Calculated properties

Task: estimate the DFT (LDA) result for the (100) AsGa₃Sb₂ surface (Imm2, No. 44) (6.4 Å thin film).
Answer: surface energy per unit area 0.7 J m⁻²

Task: estimate the DFT (LDA) result for the (001) Zr surface (Fm3̄m, No. 225) (11.3 Å thin film) (remark: doubtful: it includes the strain energy of another functional's geometry).
Answer: surface energy per unit area 1.6 J m⁻²
In experiments on Zr (α (hcp), P63/mmc), the mean surface energy is 1.9 J/m².

Q: What does DFT (LDA) give for the (110) AsGa surface (10.2 Å thin film) (remark: doubtful: it includes the strain energy of another functional's geometry)?
A: The surface energy per unit area is 0.8 J m⁻².
Experiment gives the (110) surface of AsGa (F-43m) a surface energy of 0.73 J/m² (single crystal, (110) face, indentation bend fracture).

Q: What does SevenNet-0 (machine-learned potential) give for the (101̄0) wurtzite GaP surface (P6₃mc, No. 186) (13.3 Å thin film)?
A: The surface energy per unit area is 0.6 J m⁻².
As measured, GaP (F-43m) has a surface energy of 2 J/m² (single crystal, (111) face, indentation bend fracture).

Task: estimate the PW91 result for the (112̄0) ordered ZnSe₀.₅Te₀.₅ surface (P3m1, No. 156) (6.2 Å thin film) (remark: doubtful: it includes the strain energy of another functional's geometry).
Answer: surface energy per unit area 0.3 J m⁻²

Task: estimate the revPBE result for the (100) O₄TiW surface (Imm2, No. 44) (4.0 Å thin film) (remark: doubtful: it includes the strain energy of another functional's geometry).
Answer: surface energy per unit area 0.4 J m⁻²

Q: What does PET-MAD-S 1.6+D3(BJ) (machine-learned potential) give for the (010) ordered Ga₀.₅Al₀.₅As surface (Cm, No. 8) (6.0 Å thin film)?
A: The surface energy per unit area is 0.9 J m⁻².

Q: What does MACE-MPA-0 (machine-learned potential) give for the (110) surface of TaTi (Pm-3m) (9.3 Å film)?
A: The surface energy per unit area is 1.7 J m⁻².

Q: What does DFT-PBE give for the (110) surface of AuIn4 (Ccce) (11.4 Å film)?
A: The surface energy per unit area is 0.4 J m⁻².

Q: What does DFT-r2SCAN give for the (0001) surface of BaPb3 (R-3m) (22.9 Å film) (remark: doubtful: it includes the strain energy of another functional's geometry)?
A: The surface energy per unit area is 0.4 J m⁻².

Q: What does DFT-PBEsol give for the (112̄0) CoMn surface (P6̄m2, No. 187) (6.1 Å thin film) (remark: doubtful)?
A: The surface energy per unit area is 3.3 J m⁻².

Q: What does PET-OMat-S (machine-learned potential) give for the (010) ordered Sc₀.₅Al₀.₅N surface (Pmmn, No. 59) (6.5 Å thin film)?
A: The surface energy per unit area is 1.0 J m⁻².

Task: estimate the DFT (LDA) result for the (010) GeN₄Si₂ surface (P2₁/m, No. 11) (4.4 Å thin film) (remark: doubtful: it includes the strain energy of another functional's geometry).
Answer: surface energy per unit area 3.0 J m⁻²

Q: What does DFT-r2SCAN give for the (001) wolframite InO₄Ta surface (P2/c, No. 13) (10.4 Å thin film)?
A: The surface energy per unit area is 1.5 J m⁻².

Task: estimate the MEAM (force field) result for the (110) surface of MnCo2Ni (Pmm2) (4.1 Å film).
Answer: surface energy per unit area 1.6 J m⁻²

Task: estimate the DFT-PBE result for the (112̄0) ordered Hg₀.₅Zn₀.₅S surface (P3m1, No. 156) (6.0 Å thin film).
Answer: surface energy per unit area 0.2 J m⁻²

Task: estimate the PET-OMat-S (machine-learned potential) result for the (111) CaCd₃ surface (Pm3̄m, No. 221) (5.3 Å thin film).
Answer: surface energy per unit area 0.4 J m⁻²

Task: estimate the DFT-PBE result for the (112̄0) ordered Sc₀.₂₅In₀.₂₅Al₀.₅N surface (R3̄m, No. 166) (4.6 Å thin film).
Answer: surface energy per unit area 2.3 J m⁻²

Task: estimate the DFT-PBE result for the (010) ordered Ta₀.₂₅Nb₀.₇₅O₂ surface (Cmmm, No. 65) (7.0 Å thin film).
Answer: surface energy per unit area 0.9 J m⁻²

Q: What does PET-OMat-S (machine-learned potential) give for the (101̄0) hexagonal CdS surface (10.9 Å thin film)?
A: The surface energy per unit area is 0.3 J m⁻².

Task: estimate the r2SCAN+D4 result for the (0001) surface of β-Si3N4 (P63/m) (7.3 Å film) (remark: doubtful: it includes the strain energy of another functional's geometry).
Answer: surface energy per unit area 3.2 J m⁻²
In the lab, Si3N4 (phase not stated) shows a mean surface energy of 1.8 J/m² (powder, clean, not oxidised).

Q: What does DFT (LDA) give for the (100) AlLaO₃ surface (I4/mcm, No. 140) (10.8 Å thin film)?
A: The surface energy per unit area is 1.7 J m⁻².

Q: What does PET-OMat-S (machine-learned potential) give for the (100) HLaS surface (P4/nmm, No. 129) (8.1 Å thin film)?
A: The surface energy per unit area is 0.9 J m⁻².

Task: estimate the PET-OMat-S (machine-learned potential) result for the (001) Ge₂Si₄Ta₃ surface (C2, No. 5) (20.0 Å thin film).
Answer: surface energy per unit area 1.6 J m⁻²